Q: What does r²SCAN give for tetragonal Ag₅LaF₈ (110) (I4̄m2, #119) (remark: may be polar)?
A: The specific surface energy is 0.5 J/m².

Q: What does r2SCAN+rVV10 give for orthorhombic RhTaSi (013) (Pnma, #62)?
A: The specific surface energy is 3.0 J/m².

Task: estimate the r2SCAN+D4 result for orthorhombic La₃NS₃ (100) (Pnma, #62).
Answer: specific surface energy 0.6 J/m²

Q: What does r²SCAN give for hexagonal V₅Si₃B (101̄0) (P6₃/mcm, #193)?
A: The specific surface energy is 2.6 J/m².